DFT results

amorphous SiO2/largely crystalline HfO2 with an oxide layer of 50% La and 50% Nb, at 10.9×10¹⁴ cations/cm² was studied in r2SCAN with HSE06's opening (remark: a learned potential made the glass; this method failed its lab check), where its theoretical electronic band gap of the slab model equals 4.367 eV.
Within r2SCAN with HSE06's opening, an a-SiO₂/mostly crystalline HfO₂ interface with a 75/25 V/Ta mixed-oxide layer (remark: a learned potential made the glass) is found to have a theoretical electronic band gap of the slab model of 3.140 eV.
Within r2SCAN with HSE06's opening, amorphous SiO2/largely crystalline HfO2 with an oxide layer of 75% Dy and 25% Al (remark: a learned potential made the glass; 4f levels left out) is found to have a theoretical electronic band gap of the slab model of 5.016 eV.
an a-SiO₂/mostly crystalline HfO₂ interface with a 50/50 Ga/Sn mixed-oxide layer was studied in r2SCAN with HSE06's opening (remark: a learned potential made the glass), where its theoretical electronic band gap of the slab model equals 3.916 eV.
amorphous SiO2/largely crystalline HfO2 with an oxide layer of 75% Lu and 25% Pm was studied in r2SCAN with HSE06's opening (remark: a learned potential made the glass; 4f levels left out), where its theoretical electronic band gap of the slab model equals 4.943 eV.
Within r2SCAN with HSE06's opening, an a-SiO₂/mostly crystalline HfO₂ interface with a 75/25 Ti/Tc mixed-oxide layer (remark: a learned potential made the glass) is found to have a theoretical electronic band gap of the slab model of 2.112 eV.
amorphous SiO2/largely crystalline HfO2 with an oxide layer of 75% Tb and 25% P was studied in r2SCAN with HSE06's opening (remark: a learned potential made the glass; 4f levels left out), where its theoretical electronic band gap of the slab model equals 4.986 eV.
SiO₂(amorphous)/HfO₂(largely crystalline) with a layer of 50% Bi–50% Sc mixed oxide containing 3.6×10¹⁴ cations/cm² was studied in r2SCAN with HSE06's opening (remark: a learned potential made the glass; this method failed its lab check), where its theoretical electronic band gap of the slab model equals 4.751 eV.
Within r2SCAN with HSE06's opening, an a-SiO₂/mostly crystalline HfO₂ interface with a 75/25 V/Dy mixed-oxide layer (remark: a learned potential made the glass; 4f levels left out) is found to have a theoretical electronic band gap of the slab model of 3.099 eV.
an a-SiO₂/mostly crystalline HfO₂ interface with a 50/50 Sm/V mixed-oxide layer was studied in r2SCAN with HSE06's opening (remark: a learned potential made the glass; 4f levels left out), where its theoretical electronic band gap of the slab model equals 3.288 eV.
an a-SiO₂/mostly crystalline HfO₂ interface with a 75/25 Sr/Y mixed-oxide layer was studied in r2SCAN with HSE06's opening (remark: a learned potential made the glass), where its theoretical electronic band gap of the slab model equals 4.767 eV.
Within r2SCAN with HSE06's opening, an a-SiO₂/mostly crystalline HfO₂ interface with a 75/25 Gd/Ge mixed-oxide layer (remark: a learned potential made the glass; 4f levels left out) is found to have a theoretical electronic band gap of the slab model of 4.925 eV.
an a-SiO₂/mostly crystalline HfO₂ interface with a 50/50 Al/Tm mixed-oxide layer was studied in r2SCAN with HSE06's opening (remark: a learned potential made the glass; 4f levels left out), where its theoretical electronic band gap of the slab model equals 4.952 eV.
Within r2SCAN with HSE06's opening, an a-SiO₂/mostly crystalline HfO₂ interface with a 75/25 Ca/Sc mixed-oxide layer (remark: a learned potential made the glass) is found to have a theoretical electronic band gap of the slab model of 4.880 eV.
Within r2SCAN with HSE06's opening, amorphous SiO2/largely crystalline HfO2 with an oxide layer of 50% Ga and 50% Gd (remark: a learned potential made the glass; 4f levels left out) is found to have a theoretical electronic band gap of the slab model of 5.051 eV.
Within r2SCAN with HSE06's opening, an a-SiO₂/mostly crystalline HfO₂ interface with a 75/25 Ta/Li mixed-oxide layer (remark: a learned potential made the glass) is found to have a theoretical electronic band gap of the slab model of 4.621 eV.